Simulation summary

r2SCAN+rVV10 shifted to the HSE06 gap run on rhombohedral Rb3Er3PuS8 (No. 166) finished: ordinary-ray index of refraction at a wavelength of 589 nm = 2.45, refractive index along the c axis at 589 nm = 2.10
r2SCAN shifted to the HSE06 gap run on monoclinic TeSO4 (No. 9) finished: principal refractive index at 589 nm (axis inclined 15° to c) = 1.91, RI at 589 nm (along b) = 2.10, 589 nm refractive index along an indicatrix axis inclined at 46° to a = 2.10
r2SCAN+rVV10 shifted to the HSE06 gap run on HgZrSe2 (R-3m) finished: ordinary-ray index of refraction at a wavelength of 589 nm = 4.72, refractive index along the c axis at 589 nm = 2.88
r2SCAN+rVV10 shifted to the HSE06 gap run on CsYScI6 (C2) finished: 589 nm refractive index along an indicatrix axis inclined at 23° to a = 1.85, principal refractive index at 589 nm (axis inclined 26° to c) = 1.94, RI at 589 nm (along b) = 2.20